First-principles data

Formula, Symmetry, Case, Theory, Remark, Surface energy σ [J m-2]
Mg-Ni-Pt compound Mg2Ni3Pt, No. 166, (11-20)-oriented surface, r²SCAN, -, 1.79
SrCaI4, P212121, (210) surface, r²SCAN+rVV10, -, 0.29
zirconium cobalt nickel germanide (Zr4CoNi3Ge4), No. 215, (110)-oriented surface, r²SCAN, -, 2.07
TaW2Mo, Pmma, (111) surface, r²SCAN, -, 3.50
NiHfB2O6, No. 148, (10-17)-oriented surface, r²SCAN, -, 1.09
Pt-In compound PtIn, No. 191, (20-21)-oriented surface, r²SCAN, -, 1.19
Y2O5C, No. 15, (20-1)-oriented surface, r²SCAN, may be polar, 1.16
Ga2Ge2O7, No. 2, (-121)-oriented surface, r²SCAN, -, 1.15
holmium copper aluminum silicide (Ho3Cu3AlSi2), No. 62, (101)-oriented surface, r²SCAN, -, 1.22
Nb-Ir-Sn compound NbIrSn, No. 216, (331)-oriented surface, r²SCAN, may be polar, 2.25
magnesium niobium oxide (MgNb2O4), No. 58, (010)-oriented surface, r²SCAN, -, 1.51
calcium tantalum oxide (Ca3Ta2O8), No. 2, (10-2)-oriented surface, r²SCAN, -, 1.00